Calculated properties

tetragonal zirconium niobium oxide (ZrNbO$_{4}$) [P4/mmm]
functional: PBEsol
volume per atom: 10 Å^3/atom